| Compound | Symmetry | Case | Theory | Remark | Result |
|---|---|---|---|---|---|
| Hf2WTiO8 | C2 | neutral point defect Vac_O (next to 2 Hf and 1 Ti), 36-atom supercell, elemental reference states | r²SCAN | - | formation energy E_f 6.49 eV |
| CsMnVCl6 | P312 | (11-20)-oriented surface, thickness t = 12.6 Å | r2SCAN+rVV10 | - | net magnetization 0.78 μB/atom |
| CaNbO3 | Pnma | (100) surface, 8.5 Å film | r²SCAN | - | D(E) averaged from about 0.2 eV below to about 0.2 eV above EF 0.457 states/eV per atom |
| NbNi2Al5 | C2/m | point defect Co_Ni, site fraction 1/8 | GGA-PBEsol | - | D(E) averaged from about 0.4 eV below to about 0.4 eV above EF 0.326 states/eV per atom |
| PuAl3 | R-3m | - | GGA-PBEsol | not the ground state | unit-cell edge length a 6.055 Å; unit-cell edge length c 21.25 Å |
| Rb2NaAsF6 | Fm-3m | - | GGA-PBEsol | - | unit-cell edge length a 8.648 Å |
| Rh3Co4 | R-3m | (11-20)-oriented surface, thickness t = 3.9 Å | r2SCAN+rVV10 | - | E_vac − EF 4.48 eV |
| CoAgRu | P2/m | - | r²SCAN | - | V/N 14.2 Å³/atom |